We ran HSE06, as a correction to r²SCAN+U+rVV10 on the (010) surface of NiMoO4 [P2/c] and found that its ionisation potential at the HSE06 level is 8.82 eV and its electron affinity χ of the lowest-energy surface calculated with HSE06 is 5.04 eV. We ran PBEsol on Tc7Pu4Ge6 [Im-3m] and found that its K0 is 173 GPa. We ran r2SCAN on LaYTi2S6 [P21/m] (no spin) and found that its calculated density is 4.21 g cm⁻³, its atomization energy per atom is 5.48 eV/atom and its density of states at the Fermi level is 0.831 per eV per atom. When Zr on Bi's site in TlBiTe2 [R-3m] is calculated with a hydrogen-like model (on r²SCAN+rVV10's band mass) (remark: a hydrogen-like estimate), the HSE06 zirconium donor ionization energy is 0.00 eV and the deepest defect transition level measured from the nearer of the VBM and CBM (HSE06) is 0.00 eV. When the (001) surface plane of Au7Cu11Si2 [Cm] (slab: large) is calculated with the study of adsorption in BEEF-vdW (on RPBE's structures), the Bayesian error estimate σ for the adsorption energy of hydrogen (BEEF-vdW) is 0.13 eV, the Bayesian error estimate σ for the adsorption energy of oxygen (BEEF-vdW) is 0.28 eV and the spread of the difference between the H* and O* binding energies across the BEEF-vdW ensemble is 0.20 eV. When SrCaCoAlO5 [P212121] is calculated with r2SCAN, the overpotential for the oxygen evolution reaction (OER) is 0.72 V, the Gibbs free energy change for converting adsorbed OH to adsorbed O is 1.95 eV, the free energy of adsorption ΔG_ads of OH is 0.32 eV and the abs(ΔG_O* − ΔG_OH* − 1.6 eV) is 0.35 eV. We ran r2SCAN on K3NaLa4O8 [R-3m] and found that its calculated density is 4.77 g cm⁻³, its signed distance to the hull of all other phases (positive above) is 13 meV per atom and its atomization energy per atom is 5.49 eV/atom. When Al7Y2NaC7 [P6_3/mmc] is calculated with r2SCAN, the magnetization M is 0.00 μB per atom. We ran r2SCAN on Zr10Sc5Cu4N20 [C2/m] and found that its calculated density is 5.45 g cm⁻³, its signed distance to the hull of all other phases (positive above) is 87 meV per atom, its atomization energy per atom is 6.39 eV/atom and its density of states at the Fermi level is 0.24 per eV per atom. We ran r²SCAN+rVV10 on CuBa2 [P-3m1] and found that its largest site-resolved magnetic moment is 0.01 Bohr magnetons, its magnetization is 0.01 T and its abs(P(EF)) is 15 %. When Zn10HfY3 [Immm] is calculated with r2SCAN, the computed electronic band gap is 0.00 eV. We ran r²SCAN+rVV10 on GaS [P42/m] and found that its shear modulus G is 9 GPa and its Young's modulus is 23 GPa.